Simulation summary

## NaScZn4P4 in P2/m
DFT (PBEsol) results
average distance from the P site to its 7 nearest neighbors: 2.577 angstrom